amorphous phase of In-Ga-Zn-O with 1:2:1 cation stoichiometry, O atom (neighbours Ga at 1.86 Å (which has 4 O), Ga at 1.94 Å (5 O), Zn at 1.96 Å (4 O); 3.16 Å from the defect) at an O vacancy (charge +1; the missing O was bonded to 3 Ga; nearest metals Ga at 1.7 Å, Ga at 1.9 Å, Ga at 2.6 Å, Ga at 3.4 Å and Zn at 3.4 Å)
functional: DFT-r2SCAN
remark: not checked against measurements; a learned potential made the glass; this form is never the stable one in HSE06
Fermi contact coupling A_iso of ¹⁷O: -35.4 MHz
smallest-magnitude ¹⁷O A-tensor principal component: -23.2 MHz
intermediate-magnitude principal value of the ¹⁷O hyperfine tensor: -23.3 MHz
largest-magnitude principal value of the ¹⁷O hyperfine tensor: -59.7 MHz

amorphous phase of In-Ga-Zn-O with 3:2:1 cation stoichiometry, O atom (neighbours Ga at 1.89 Å (which has 4 O), Zn at 2.12 Å (4 O), In at 2.12 Å (5 O), In at 2.20 Å (5 O); 2.66 Å from the defect) at interstitial H (charge 0; as H on metal; nearest metals Zn at 1.7 Å, Ga at 2.5 Å, In at 2.8 Å, Ga at 2.9 Å and In at 2.9 Å)
functional: LAK on r2SCAN geometries
remark: a learned potential made the glass; this form is never the stable one in HSE06
Fermi contact coupling A_iso of ¹⁷O: -17.2 MHz
smallest-magnitude ¹⁷O A-tensor principal component: -9.2 MHz
intermediate-magnitude principal value of the ¹⁷O hyperfine tensor: -9.3 MHz
largest-magnitude principal value of the ¹⁷O hyperfine tensor: -32.9 MHz

amorphous In-Ga-Zn oxide (In:Ga:Zn = 1:1:2), O atom (neighbours Ga at 1.91 Å (which has 4 O), Zn at 1.93 Å (3 O), Zn at 2.01 Å (4 O); 3.32 Å from the defect) at an O vacancy (charge +1; the missing O was bonded to 1 In, 1 Ga and 2 Zn; nearest metals Zn at 1.7 Å, Zn at 2.0 Å, In at 2.3 Å, Ga at 2.9 Å and Ga at 3.7 Å)
functional: HSE06 on r2SCAN geometries
remark: not checked against measurements; a learned potential made the glass; this form is never the stable one in HSE06
Fermi contact coupling A_iso of ¹⁷O: -30.2 MHz
smallest-magnitude ¹⁷O A-tensor principal component: -22.0 MHz
intermediate-magnitude principal value of the ¹⁷O hyperfine tensor: -22.1 MHz
largest-magnitude principal value of the ¹⁷O hyperfine tensor: -46.4 MHz

amorphous Ga-Zn oxide (Ga:Zn = 1:5), O atom (neighbours Ga at 1.85 Å (which has 3 O), Zn at 2.01 Å (4 O), Zn at 2.06 Å (4 O), Zn at 2.08 Å (4 O); 2.84 Å from the defect) at an O vacancy (charge +1; the missing O was bonded to 2 Ga and 1 Zn; nearest metals Ga at 1.6 Å, Ga at 1.9 Å, Zn at 2.2 Å, Zn at 3.0 Å and Zn at 3.4 Å)
functional: LAK on r2SCAN geometries
remark: not checked against measurements; a learned potential made the glass; the structure isn't a minimum in HSE06; this form is never the stable one in HSE06
Fermi contact coupling A_iso of ¹⁷O: -30.2 MHz
smallest-magnitude ¹⁷O A-tensor principal component: -20.5 MHz
intermediate-magnitude principal value of the ¹⁷O hyperfine tensor: -20.6 MHz
largest-magnitude principal value of the ¹⁷O hyperfine tensor: -49.5 MHz

a-GaZnO (Ga:Zn = 2:1), O atom (neighbours Ga at 1.86 Å (which has 4 O), Zn at 1.97 Å (4 O), Zn at 2.09 Å (5 O); H at 2.10 Å; 2.09 Å from the defect) at an O vacancy holding two H (charge +1; as two H on metals; the missing O was bonded to 2 Ga and 2 Zn; nearest metals Ga at 2.2 Å, Zn at 2.4 Å, Ga at 2.4 Å, Zn at 2.6 Å and Ga at 3.6 Å)
functional: DFT-r2SCAN
remark: a learned potential made the glass; this form is never the stable one in HSE06
Fermi contact coupling A_iso of ¹⁷O: -48.0 MHz
smallest-magnitude ¹⁷O A-tensor principal component: -18.0 MHz
intermediate-magnitude principal value of the ¹⁷O hyperfine tensor: -19.0 MHz
largest-magnitude principal value of the ¹⁷O hyperfine tensor: -106 MHz

amorphous phase of In-Ga-Zn-O with 2:3:1 cation stoichiometry, O atom (neighbours Ga at 1.84 Å (which has 5 O), Zn at 2.00 Å (5 O), In at 2.20 Å (5 O), In at 2.20 Å (6 O); 2.96 Å from the defect) at an O vacancy (charge +1; the missing O was bonded to 2 In and 2 Ga; nearest metals In at 2.0 Å, In at 2.4 Å, Ga at 2.4 Å, Ga at 2.7 Å and Zn at 3.1 Å)
functional: DFT-r2SCAN
remark: not checked against measurements; a learned potential made the glass; it may ionize in a larger cell; this form is never the stable one in HSE06
Fermi contact coupling A_iso of ¹⁷O: -52.2 MHz
smallest-magnitude ¹⁷O A-tensor principal component: -45.2 MHz
intermediate-magnitude principal value of the ¹⁷O hyperfine tensor: -45.4 MHz
largest-magnitude principal value of the ¹⁷O hyperfine tensor: -65.9 MHz

low-density amorphous InGaZnO4 (5.24 g/cm³), O atom (neighbours Ga at 2.01 Å (which has 5 O), Zn at 2.07 Å (5 O), In at 2.16 Å (4 O), In at 2.35 Å (6 O); 2.1 Å from the defect) at an O vacancy (charge +1; the missing O was bonded to 2 In and 1 Ga; nearest metals In at 1.9 Å, In at 2.0 Å, Ga at 2.1 Å, Ga at 2.9 Å and In at 3.5 Å)
functional: DFT-r2SCAN
remark: not checked against measurements; a learned potential made the glass; this form is never the stable one in HSE06
Fermi contact coupling A_iso of ¹⁷O: -86.0 MHz
smallest-magnitude ¹⁷O A-tensor principal component: -70.0 MHz
intermediate-magnitude principal value of the ¹⁷O hyperfine tensor: -70.0 MHz
largest-magnitude principal value of the ¹⁷O hyperfine tensor: -118 MHz

a-GaZnO (Ga:Zn = 1:1), O atom (neighbours Ga at 1.89 Å (which has 4 O), Zn at 1.96 Å (3 O), Zn at 1.99 Å (4 O), Zn at 2.31 Å (4 O); 3.2 Å from the defect) at an O vacancy (charge +1; the missing O was bonded to 2 Ga and 1 Zn; nearest metals Zn at 1.9 Å, Ga at 2.1 Å, Ga at 2.3 Å, Ga at 3.2 Å and Zn at 3.2 Å)
functional: DFT-r2SCAN
remark: not checked against measurements; a learned potential made the glass; it may ionize in a larger cell; this form is never the stable one in HSE06
Fermi contact coupling A_iso of ¹⁷O: -66.7 MHz
smallest-magnitude ¹⁷O A-tensor principal component: -61.0 MHz
intermediate-magnitude principal value of the ¹⁷O hyperfine tensor: -61.1 MHz
largest-magnitude principal value of the ¹⁷O hyperfine tensor: -78.2 MHz

amorphous phase of In-Ga-Zn-O with 1:3:2 cation stoichiometry, O atom (neighbours Ga at 1.83 Å (which has 4 O), Zn at 1.97 Å (3 O), In at 2.12 Å (5 O); H at 2.08 Å; 2.08 Å from the defect) at an O vacancy holding two H (charge +1; as two H on metals; the missing O was bonded to 1 In, 1 Ga and 2 Zn; nearest metals Ga at 1.7 Å, Zn at 1.9 Å, Zn at 2.3 Å, In at 2.8 Å and Zn at 3.5 Å)
functional: DFT-r2SCAN
remark: a learned potential made the glass; this form is never the stable one in HSE06
Fermi contact coupling A_iso of ¹⁷O: -107 MHz
smallest-magnitude ¹⁷O A-tensor principal component: -73.0 MHz
intermediate-magnitude principal value of the ¹⁷O hyperfine tensor: -74.0 MHz
largest-magnitude principal value of the ¹⁷O hyperfine tensor: -175 MHz

amorphous phase of In-Ga-Zn-O with 2:1:2 cation stoichiometry, O atom (neighbours Zn at 1.95 Å (which has 4 O), In at 2.07 Å (6 O), In at 2.12 Å (5 O); 2.42 Å from the defect) at an O vacancy holding two H (charge +1; as two H on metals; the missing O was bonded to 3 In and 1 Zn; nearest metals In at 2.0 Å, Zn at 2.1 Å, In at 2.3 Å, In at 2.5 Å and Zn at 3.6 Å)
functional: DFT-r2SCAN
remark: a learned potential made the glass; the structure isn't a minimum in HSE06; this form is never the stable one in HSE06
Fermi contact coupling A_iso of ¹⁷O: -24.7 MHz
smallest-magnitude ¹⁷O A-tensor principal component: -3.3 MHz
intermediate-magnitude principal value of the ¹⁷O hyperfine tensor: -3.7 MHz
largest-magnitude principal value of the ¹⁷O hyperfine tensor: -67.0 MHz

amorphous In-Ga-Zn oxide (In:Ga:Zn = 1:4:1), O atom (neighbours Ga at 1.88 Å (which has 5 O), Ga at 1.89 Å (4 O), Ga at 1.90 Å (3 O); 2.93 Å from the defect) at an O vacancy (charge +1; the missing O was bonded to 1 In and 2 Ga; nearest metals Ga at 1.8 Å, Ga at 2.0 Å, In at 3.1 Å, Ga at 3.2 Å and Zn at 3.3 Å)
functional: DFT-r2SCAN
remark: not checked against measurements; a learned potential made the glass; this form is never the stable one in HSE06
Fermi contact coupling A_iso of ¹⁷O: -62.7 MHz
smallest-magnitude ¹⁷O A-tensor principal component: -54.5 MHz
intermediate-magnitude principal value of the ¹⁷O hyperfine tensor: -54.8 MHz
largest-magnitude principal value of the ¹⁷O hyperfine tensor: -78.8 MHz

amorphous In-Ga-Zn oxide (In:Ga:Zn = 5:1:6), O atom (neighbours Zn at 1.94 Å (which has 4 O), In at 2.05 Å (3 O), In at 2.11 Å (5 O); 3.86 Å from the defect) at an O vacancy (charge +1; the missing O was bonded to 1 In and 3 Zn; nearest metals In at 2.0 Å, Zn at 2.4 Å, Zn at 2.5 Å, Zn at 2.7 Å and Zn at 3.7 Å)
functional: DFT-r2SCAN
remark: not checked against measurements; a learned potential made the glass; this form is never the stable one in HSE06
Fermi contact coupling A_iso of ¹⁷O: -27.4 MHz
smallest-magnitude ¹⁷O A-tensor principal component: -17.6 MHz
intermediate-magnitude principal value of the ¹⁷O hyperfine tensor: -18.2 MHz
largest-magnitude principal value of the ¹⁷O hyperfine tensor: -46.3 MHz

amorphous Ga2O3, O atom (neighbours Ga at 1.89 Å (which has 4 O), Ga at 1.95 Å (4 O), Ga at 1.99 Å (5 O); H at 1.54 Å; 1.54 Å from the defect) with the most spin in its sphere at interstitial H (charge 0; as H on metal; nearest metals Ga at 1.8 Å, Ga at 1.9 Å, Ga at 2.4 Å, Ga at 2.9 Å and Ga at 3.0 Å)
functional: LAK on r2SCAN geometries
remark: a learned potential made the glass; the structure isn't a minimum in HSE06; this form is never the stable one in HSE06
Fermi contact coupling A_iso of ¹⁷O: -175 MHz
smallest-magnitude ¹⁷O A-tensor principal component: -132 MHz
intermediate-magnitude principal value of the ¹⁷O hyperfine tensor: -132 MHz
largest-magnitude principal value of the ¹⁷O hyperfine tensor: -260 MHz

amorphous phase of In-Ga-Zn-O with 3:1:2 cation stoichiometry, O atom (neighbours Zn at 1.95 Å (which has 3 O), In at 2.17 Å (6 O), In at 2.20 Å (6 O), In at 2.23 Å (6 O); 2.58 Å from the defect) at interstitial H (charge 0; as H on metal; nearest metals Zn at 1.7 Å, Zn at 1.8 Å, Zn at 3.0 Å, In at 3.6 Å and In at 3.7 Å)
functional: DFT-r2SCAN
remark: a learned potential made the glass; the structure isn't a minimum in HSE06; this form is never the stable one in HSE06
Fermi contact coupling A_iso of ¹⁷O: -18.7 MHz
smallest-magnitude ¹⁷O A-tensor principal component: 0.1 MHz
intermediate-magnitude principal value of the ¹⁷O hyperfine tensor: 0.2 MHz
largest-magnitude principal value of the ¹⁷O hyperfine tensor: -56.4 MHz

a-InZnO (In:Zn = 1:5), O atom (neighbours In at 2.11 Å (which has 4 O), Zn at 2.12 Å (5 O), In at 2.16 Å (6 O), Zn at 2.19 Å (4 O); 2.54 Å from the defect) at an O vacancy (charge +1; the missing O was bonded to 3 In; nearest metals In at 1.9 Å, In at 2.2 Å, In at 2.9 Å, Zn at 3.1 Å and Zn at 3.2 Å)
functional: DFT-r2SCAN
remark: not checked against measurements; a learned potential made the glass; it may ionize in a larger cell; this form is never the stable one in HSE06
Fermi contact coupling A_iso of ¹⁷O: -52.0 MHz
smallest-magnitude ¹⁷O A-tensor principal component: -40.7 MHz
intermediate-magnitude principal value of the ¹⁷O hyperfine tensor: -41.2 MHz
largest-magnitude principal value of the ¹⁷O hyperfine tensor: -74.0 MHz

amorphous phase of In-Ga-Zn-O with 4:1:1 cation stoichiometry, O atom (neighbours Ga at 1.85 Å (which has 4 O), Zn at 1.97 Å (4 O), Zn at 2.05 Å (4 O), Zn at 2.24 Å (4 O); H at 1.86 Å; 1.87 Å from the defect) at interstitial H (charge 0; as H on metal; nearest metals Zn at 1.8 Å, Zn at 2.3 Å, Zn at 2.3 Å, Ga at 2.3 Å and Ga at 2.5 Å)
functional: HSE06 on r2SCAN geometries
remark: a learned potential made the glass; the structure isn't a minimum in HSE06; this form is never the stable one in HSE06
Fermi contact coupling A_iso of ¹⁷O: -71.0 MHz
smallest-magnitude ¹⁷O A-tensor principal component: -38.0 MHz
intermediate-magnitude principal value of the ¹⁷O hyperfine tensor: -38.0 MHz
largest-magnitude principal value of the ¹⁷O hyperfine tensor: -136 MHz

a-GaZnO (Ga:Zn = 1:2), O atom (neighbours Ga at 1.79 Å (which has 3 O), Zn at 1.94 Å (4 O), Zn at 1.96 Å (4 O); 3.13 Å from the defect) at an O vacancy (charge +1; the missing O was bonded to 1 Ga and 2 Zn; nearest metals Ga at 1.9 Å, Zn at 2.2 Å, Zn at 2.3 Å, Zn at 3.3 Å and Zn at 3.4 Å)
functional: LAK on r2SCAN geometries
remark: not checked against measurements; a learned potential made the glass; this form is never the stable one in HSE06
Fermi contact coupling A_iso of ¹⁷O: -43.2 MHz
smallest-magnitude ¹⁷O A-tensor principal component: -33.7 MHz
intermediate-magnitude principal value of the ¹⁷O hyperfine tensor: -34.2 MHz
largest-magnitude principal value of the ¹⁷O hyperfine tensor: -61.7 MHz

a-InGaO (In:Ga = 1:5), O atom (neighbours Ga at 1.81 Å (which has 3 O), Ga at 1.89 Å (4 O), In at 2.12 Å (6 O); 3.2 Å from the defect) at an O vacancy (charge +1; the missing O was bonded to 3 Ga; nearest metals Ga at 1.8 Å, Ga at 2.2 Å, Ga at 2.4 Å, Ga at 3.4 Å and Ga at 3.5 Å)
functional: DFT-r2SCAN
remark: not checked against measurements; a learned potential made the glass; this form is never the stable one in HSE06
Fermi contact coupling A_iso of ¹⁷O: -47.9 MHz
smallest-magnitude ¹⁷O A-tensor principal component: -32.2 MHz
intermediate-magnitude principal value of the ¹⁷O hyperfine tensor: -32.8 MHz
largest-magnitude principal value of the ¹⁷O hyperfine tensor: -78.6 MHz

amorphous Ga-Zn oxide (Ga:Zn = 5:1), O atom (neighbours Ga at 1.84 Å (which has 5 O), Ga at 1.85 Å (3 O), Zn at 2.04 Å (5 O); 3.24 Å from the defect) at an O vacancy (charge +1; the missing O was bonded to 3 Ga; nearest metals Ga at 1.6 Å, Ga at 2.7 Å, Ga at 2.8 Å, Ga at 3.1 Å and Ga at 3.4 Å)
functional: HSE06 on r2SCAN geometries
remark: not checked against measurements; a learned potential made the glass; this form is never the stable one in HSE06
Fermi contact coupling A_iso of ¹⁷O: -63.1 MHz
smallest-magnitude ¹⁷O A-tensor principal component: -50.1 MHz
intermediate-magnitude principal value of the ¹⁷O hyperfine tensor: -50.8 MHz
largest-magnitude principal value of the ¹⁷O hyperfine tensor: -88.4 MHz

amorphous phase of In-Ga-Zn-O with 4:2:3 cation stoichiometry, O atom (neighbours In at 2.12 Å (which has 6 O), In at 2.15 Å (4 O), In at 2.16 Å (5 O), In at 2.27 Å (6 O); 2.86 Å from the defect) at an O vacancy (charge +1; the missing O was bonded to 2 In and 1 Zn; nearest metals In at 2.0 Å, Zn at 2.1 Å, In at 2.2 Å, Ga at 3.5 Å and In at 3.5 Å)
functional: HSE06 on r2SCAN geometries
remark: not checked against measurements; a learned potential made the glass; it may ionize in a larger cell; this form is never the stable one in HSE06
Fermi contact coupling A_iso of ¹⁷O: -61.0 MHz
smallest-magnitude ¹⁷O A-tensor principal component: -54.3 MHz
intermediate-magnitude principal value of the ¹⁷O hyperfine tensor: -54.4 MHz
largest-magnitude principal value of the ¹⁷O hyperfine tensor: -74.3 MHz

a-InZnO (In:Zn = 5:1), O atom (neighbours Zn at 1.94 Å (which has 4 O), Zn at 2.14 Å (5 O), In at 2.16 Å (6 O), In at 2.17 Å (4 O); 3.04 Å from the defect) at an O vacancy (charge +1; the missing O was bonded to 4 In; nearest metals In at 1.9 Å, In at 2.1 Å, In at 2.4 Å, In at 2.9 Å and In at 3.7 Å)
functional: LAK on r2SCAN geometries
remark: not checked against measurements; a learned potential made the glass; it may ionize in a larger cell; this form is never the stable one in HSE06
Fermi contact coupling A_iso of ¹⁷O: -47.2 MHz
smallest-magnitude ¹⁷O A-tensor principal component: -36.8 MHz
intermediate-magnitude principal value of the ¹⁷O hyperfine tensor: -36.9 MHz
largest-magnitude principal value of the ¹⁷O hyperfine tensor: -67.8 MHz

amorphous In-Ga oxide (In:Ga = 2:1), O atom (neighbours Ga at 1.87 Å (which has 4 O), Ga at 1.88 Å (3 O), Ga at 2.10 Å (6 O); 2.67 Å from the defect) at an O vacancy (charge +1; the missing O was bonded to 2 In and 2 Ga; nearest metals Ga at 1.8 Å, In at 2.5 Å, Ga at 2.6 Å, In at 2.8 Å and Ga at 3.4 Å)
functional: DFT-r2SCAN
remark: not checked against measurements; a learned potential made the glass; it may ionize in a larger cell; this form is never the stable one in HSE06
Fermi contact coupling A_iso of ¹⁷O: -84.0 MHz
smallest-magnitude ¹⁷O A-tensor principal component: -72.0 MHz
intermediate-magnitude principal value of the ¹⁷O hyperfine tensor: -72.0 MHz
largest-magnitude principal value of the ¹⁷O hyperfine tensor: -108 MHz

a-InZnO (In:Zn = 1:2), O atom (neighbours Zn at 1.91 Å (which has 4 O), Zn at 2.00 Å (4 O), In at 2.15 Å (5 O), In at 2.27 Å (4 O); 2.49 Å from the defect) at an O vacancy holding one H (charge 0; as H on metal; the missing O was bonded to 1 In and 3 Zn; nearest metals In at 1.9 Å, Zn at 1.9 Å, In at 2.4 Å, In at 2.6 Å and Zn at 3.2 Å)
functional: LAK on r2SCAN geometries
remark: not checked against measurements; a learned potential made the glass; it may ionize in a larger cell; this form is never the stable one in HSE06
Fermi contact coupling A_iso of ¹⁷O: -66.1 MHz
smallest-magnitude ¹⁷O A-tensor principal component: -53.0 MHz
intermediate-magnitude principal value of the ¹⁷O hyperfine tensor: -53.6 MHz
largest-magnitude principal value of the ¹⁷O hyperfine tensor: -91.7 MHz

amorphous In-Ga-Zn oxide (In:Ga:Zn = 1:1:4), O atom (neighbours Zn at 2.05 Å (which has 5 O), Zn at 2.05 Å (4 O), In at 2.15 Å (5 O), In at 2.22 Å (4 O); 2.39 Å from the defect) at an O vacancy (charge +1; the missing O was bonded to 2 In and 2 Zn; nearest metals In at 1.7 Å, Zn at 2.0 Å, Zn at 2.3 Å, Ga at 3.0 Å and In at 3.1 Å)
functional: HSE06 on r2SCAN geometries
remark: not checked against measurements; a learned potential made the glass; this form is never the stable one in HSE06
Fermi contact coupling A_iso of ¹⁷O: -39.9 MHz
smallest-magnitude ¹⁷O A-tensor principal component: -28.8 MHz
intermediate-magnitude principal value of the ¹⁷O hyperfine tensor: -29.1 MHz
largest-magnitude principal value of the ¹⁷O hyperfine tensor: -61.9 MHz